Crystal  Case  Method  Remark  Result
AlN glass  reaction Al-N + H2 → Al-H + H-N of one molecule with one Al-N bond, attack at Al 4-fold coordinated by N, leaving N 3-fold coordinated by Al at 107° and 136° to the reacting bond, one 1.79 Å bond chosen for low product energy  r²SCAN+rVV10  a learned potential made the glass; the attacked bond doesn't fully break  ZPE correction to the barrier measured from the separated reactants (free gas and empty glass) 0.21 eV
Hf2Si2O5N2 glass  reaction Si-O + HF → Si-F + H-O of one molecule with one Si-O bond, selected typical bond: 1.68 Å, target Si coordination: 2 O and 2 N, leaving O coordination: 1 Si and 2 Hf, angles to the bond at that O: 92°, 127°  r²SCAN+rVV10  a learned potential made the glass; other bonds change too; the highest of 2 saddles; the attacked bond doesn't fully break; a higher saddle may lie on the way  ZPE correction to the barrier measured from the separated reactants (free gas and empty glass) -0.02 eV
amorphous GeO2  reaction Ge-O + HF → Ge-F + H-O of one molecule with one Ge-O bond, at one 1.75 Å bond picked as typical, with the attacked Ge bonded to 4 O, and the leaving O to 2 Ge at an angle of 132° to the bond  r²SCAN+rVV10  a learned potential made the glass; other bonds change too; rough, as the saddle's unstable mode wasn't resolved; the attacked bond doesn't fully break  ZPE correction to the barrier measured from the separated reactants (free gas and empty glass) 0.02 eV
bare GaN(10-10)  etch step COF2(g) → COF (on 1 Ga and 1 N) + F (on 1 Ga) (COF2 breaking its C-F bond), 0.99 nm² cell  r²SCAN+rVV10  the saddle covers only a later part of the step  ZPE(TS) − ZPE(separated reactants) 0.02 eV
bare (001) face of tetragonal-phase SrTiO3, terminated by a SrO plane  etch step PF3(g) → F (on 3 Sr and 1 Ti) + PF2 (on 1 O and 2 Sr) (PF3 breaking its P-F bond), cell area 1.21 nm²  r²SCAN+rVV10  the saddle covers only a later part of the step; the saddle may be that of another motion  zero-point correction to the apparent activation barrier, measured from the separated reactants 0.02 eV
porous methylated silica glass (SiCOH) containing two CH3 groups per three Si (modeled by Si27C18O45H54)  reaction Si-O + HBr → Si-Br + H-O of one molecule with one Si-O bond, one representative site, d(Si–O) = 1.62 Å, ∠Si–O–Si = 141°, attacked Si bound to 4 O, leaving O to 2 Si  r²SCAN+rVV10  the glass is a bond-switching model; rough, as the saddle's unstable mode wasn't resolved  ZPE correction to the barrier measured from the separated reactants (free gas and empty glass) 0.12 eV
stepped 4H-SiC(0001) surface with bilayer steps, H-terminated except at the reaction site  reaction SiH2(g) + CH3* → CH2(SiH3)* (insertion in a surface bond) at a surface C atom at a step's edge, H on an adjacent C, 2.62 nm² surface cell  r²SCAN+rVV10  a structure isn't fully relaxed  ΔZPE of the transition state relative to the separated reactants 0.01 eV; ZPE shift of the initial-state adsorption energy (before reaction) 0.10 eV; zero-point energy correction to the reaction energy from the separated reactants to the product 0.09 eV
amorphous phosphosilicate with a 1:8 phosphorus-to-silicon atom ratio (represented by Si32P4O74)  reaction P-O + H2O → P-OH + H-O of one molecule with one P-O bond, attack on P with 4 O ligands, at one bond of length 1.56 Å selected for a low TS, leaving O attached to 1 P and 1 Si at 153° relative to the bond  r²SCAN+rVV10  the glass is a bond-switching model; other bonds change too; the highest of 2 saddles; the H passes by way of another atom; rough, as the saddle's unstable mode wasn't resolved; a higher saddle may lie on the way  ZPE correction to the barrier measured from the separated reactants (free gas and empty glass) 0.08 eV
a-SiCN:H with 39 at.% H (modeled as Si36N22C28H54)  reaction Si-N + HF → Si-F + H-N of one molecule with one Si-N bond, single representative site, d(Si–N) = 1.77 Å, attacked Si coordination: 1 N + 3 C, leaving N coordination: 3 Si, ∠Si–N–Si = 113° and 119° to the breaking bond  r²SCAN+rVV10  the glass is a bond-switching model; the highest of 2 saddles  ZPE correction to the barrier measured from the separated reactants (free gas and empty glass) 0.04 eV
Si36F8O68 model of FSG (SiOF) containing 7 atom % F  reaction Si-O + HCl → Si-Cl + H-O of one molecule with one Si-O bond, one site chosen for a low-lying TS, d(Si–O) = 1.62 Å, ∠Si–O–Si = 131°, 4 O on the attacked Si, 2 Si on the leaving O  r²SCAN+rVV10  the glass is a bond-switching model; rough, as the saddle's unstable mode wasn't resolved; leaves out any barrier to the bond's final parting; a higher saddle may lie on the way  ZPE correction to the barrier measured from the separated reactants (free gas and empty glass) 0.08 eV
pristine Cu(111)  reaction C5H4N* + H2O → pyridine + OH* at a full inhibitor layer of pyridine (bound by pyridine → C5H4N* + ½ H2; 4.7 per nm²), supercell area of 1.48 nm²  r²SCAN+rVV10  -  ZPE(TS) − ZPE(separated reactants) -0.02 eV
BPSG oxide with atomic ratios B/Si = 3/14 and P/Si = 2/14 (simulation cell Si28B6P4O75)  reaction P=O + HF → P(F)-OH of one molecule with one P=O bond, for a typical P=O bond of 1.45 Å, d(P–O) = 1.45, 1.54, 1.57, 1.60 Å at the attacked P, doubly bonded O coordinated to 1 P  r²SCAN+rVV10  the glass is a bond-switching model; other bonds change too; the highest of 2 saddles  ZPE correction to the barrier measured from the separated reactants (free gas and empty glass) 0.02 eV